Computed values

HSE06 on r2SCAN geometries predicts that an O atom (neighbours Ga at 1.80 Å (which has 4 O), In at 2.06 Å (4 O), Zn at 2.06 Å (5 O); 3.22 Å from the defect) at an O vacancy (charge 0; the missing O was bonded to 3 In and 1 Ga; nearest metals Ga at 1.6 Å, In at 1.8 Å, In at 2.4 Å, In at 2.7 Å and In at 3.4 Å) in amorphous In-Ga-Zn oxide (In:Ga:Zn = 3:1:1) (remark: such values missed their lab check; a learned potential made the glass) has a ¹⁷O NMR quadrupolar coupling parameter C_Q of 5.19 MHz and an EFG tensor asymmetry of 0.66.